{"formula": "InPt₂SbTi₂", "sg": "I4̄2d, tetragonal", "case": "neutral platinum vacancy, 24-site supercell", "xc": "HSE12s", "calculated width of the largest electronic gap close to EF [eV]": 0.452, "calculated HOMO-LUMO gap [eV]": 0.452}
{"formula": "Ti5VC3", "sg": "Cmmm", "xc": "HSE06", "D(E) averaged from about 0.4 eV below to about 0.4 eV above EF [states/eV per atom]": 0.432}
{"formula": "Pt₃Se₄Te₂", "sg": "R3, rhombohedral", "case": "sulfur-for-tellurium substitution (site 2 of 2), 1 out of 8", "xc": "r²SCAN-L", "D(E) averaged from about 0.4 eV below to about 0.4 eV above EF [states/eV per atom]": 0.293}
{"formula": "Ge₂Ir", "sg": "C2/m, monoclinic", "xc": "r²SCAN", "a [Å]": 5.841, "cell length b [Å]": 11.52, "cell parameter along the c axis [Å]": 5.854}